Simulation summary

According to r²SCAN + T-matrix and Boltzmann transport, a Fe_{i} center in beta-Si3N4 (orientation-averaged, defect charge +2, spin moment 4 μB, concentration 1·10²⁰ cm⁻³, neglecting scattering by free electrons and holes) (remark: this method missed its lab check on dopants that give free carriers; the defect's scattering is probably a little low; leaves out scattering by the defect's spin or reorientation; this method makes the pure crystal's conductivity far too high; rough, as an atom is too loosely held to be harmonic) has an excess thermal resistivity at 300 K of 2.6 m K/kW.